Simulation summary

r²SCAN ΔSCF on r²SCAN+rVV10 geometries gives a C atom (bonded to 2 H, C and Ga) of intact adsorbed GaEt3 on adsorbate-free Mo (110) facet (coverage 0.89 per nm²) (remark: its lab check passed, but had no case like this; at best metastable, as a reacted form is lower) a C 1s core-level binding energy (CLBE, Fermi-level reference, aligned to one measured peak) of 283.73 eV. r²SCAN ΔSCF on r²SCAN+rVV10 geometries gives a C atom (bonded to O and 2 C, and to Ru of the surface; one of 2 alike) of intact adsorbed acetylacetone (enol) on adsorbate-free Ru (0001) facet (coverage 0.99 per nm²) (remark: its lab check passed, but had no case like this) a C 1s core-level binding energy (CLBE, Fermi-level reference, aligned to one measured peak) of 285.99 eV.